Simulation summary

Crystal, Space group, System, Theory, Remark, DOS near EF (about ±0.4 eV) [states/eV per atom]
Ca2Rh4NiB4, Fmmm, "Hf substituting for Ca, 1 in 8", HSE06, -, 0.165
Zr₅P₂Se₄, "C2/m, No. 12", "Pb_Zr (site 1 of 3), 1 in 15", HSE06+D3(BJ), -, 0.323
Mg₄Ca₈Sr, "I4/mmm, No. 139", "Ba_Ca (12-fold site), 12.5% Ba", r2SCAN+SOC, -, 0.961
ordered MoReS₃.₅Se₀.₅, "Pm, No. 6", "neutral V_S (site 1 of 7), 24-atom cell", r2SCAN+D3(BJ)-ATM, -, 0.352
AlMo₆Ti, "C2/m, No. 12", "neutral Cᵢ, 24-atom cell", TM, -, 0.651
NbTa₂HfC₄, "Pmm2, No. 25", "Ti_Ta (site 2 of 2), 1 in 8", HSE06, -, 0.264
ThSi2-type YSi₂, "I4₁/amd, No. 141", "Re_Si, 1 in 20", LDA, -, 0.463
Zr₄N₅, "C2/m, No. 12", "neutral V_Zr (site 1 of 2), 27-atom cell", PBEsol, -, 0.365
Ti3Re8Al, P3m1, -, r2SCAN, -, 0.755
BiMg₂O₄, "I4₁/amd, No. 141", "neutral Bi_Mg, 28-atom cell", r2SCAN, -, 0.204
Ga₂Ir₂LaSr, "P-3m1, No. 164", -, r2SCAN+SOC, -, 0.561
Y₂LaMg₅, "I4/mmm, No. 139", "neutral Bᵢ, 40-atom cell", optB88-vdW, -, 0.681
Co₂Sc₇Se₂, "Imm2, No. 44", -, r2SCAN, -, 0.770
Pd5Cu4, I4/mmm, "neutral O interstitial, 27-atom cell", PBEsol, -, 0.962
Al₈Sc₃La, "Cm, No. 8", "neutral La_Sc (next to 12 Al and 4 Sc), 36-atom cell", PBEsol, -, 0.592
TiRb₂F₅, "P4/mmm, No. 123", "Br_F (2-fold site), 1 in 20", r2SCAN, "doubtful: the cells may differ in a second way, such as a distortion that only some of them made, so their differences needn't come from the stated change", 0.075